First-principles data

Task: estimate the DFT-PBEsol result for Sr2SbAsO6 (space group C2/m).
Answer: calculated bandgap 0.93 eV

Task: estimate the DFT-r2SCAN result for Hg substituting for Al (5-fold site) in Ti2CoCu3Al2 (space group Pm) (1 in 8) (remark: doubtful: the result may have an error that comes from the set-up or the analysis).
Answer: mean dopant-site bond length (CN = 5) 2.700 Å

Q: What does WC give for the (110) surface of VW3 (space group Fm-3m) (6.6 Å film) (remark: doubtful: it includes the strain energy of another functional's geometry)?
A: The specific surface energy is 3.57 J m⁻².

Task: estimate the SevenNet-0 (machine-learned potential) result for the Ga2 Mo1 Nb2 (100) surface (space group P4/mbm, No. 127) (13.5 Å slab).
Answer: specific surface energy 2.26 J m⁻²

Task: estimate the DFT-r2SCAN result for a Co_P center in Mg2 N3 P1 (space group Cmc2₁, No. 36) (doped with 12.5% cobalt).
Answer: calculated occupied-unoccupied gap 1.049 eV

Task: estimate the DFT-r2SCAN result for the Hf3 Lu4 O12 (110) surface (space group P-1, No. 2) (7.8 Å slab).
Answer: electron affinity (EA) 1.98 eV

Task: estimate the BEEF-vdW result for a neutral V_Ga center in Ga1 Hf1 S1 (space group P4/nmm, No. 129) (vs. pure elements, 24 atoms/cell) (remark: doubtful: it includes the strain energy of another functional's geometry).
Answer: defect formation energy 1.14 eV

Task: estimate the rev-vdW-DF2 result for a Cl_Se center (site 1 of 3) in alpha-arsenic triselenide (1/24 substitution) (remark: doubtful: it includes the strain energy of another functional's geometry).
Answer: energy of substitution 0.06 eV

Q: What does TPSS give for Mg2 Ni1 O1 S3 (space group Amm2, No. 38)?
A: The calculated bandgap is 0.00 eV.

Task: estimate the DFT-r2SCAN result for Al1 Cu1 Ga1 Ti6 (space group P-6, No. 174).
Answer: v_t (polycrystal) 3.749 km s⁻¹ and elastic-constant Debye temperature T_D 490.7 K

Q: What does N12 give for a neutral Zr_Co center in Au1 Co2 Zr3 (space group P4/mmm, No. 123) (vs. pure elements, 24 atoms/cell) (remark: doubtful: it includes the strain energy of another functional's geometry)?
A: The defect formation energy is 2.04 eV.

Task: estimate the DFT-HSE06 result for the tetragonal tungsten monoboride (100) surface (4.7 Å slab) (remark: doubtful: it includes the strain energy of another functional's geometry).
Answer: specific surface energy 3.94 J m⁻²